Calculated properties

Task: estimate the HSE result for Y6CoCu5(001) surface (Immm) (7.2 Å thick film) (remark: doubtful: it includes the strain energy of another functional's geometry).
Answer: surface energy σ 1.1 J/m²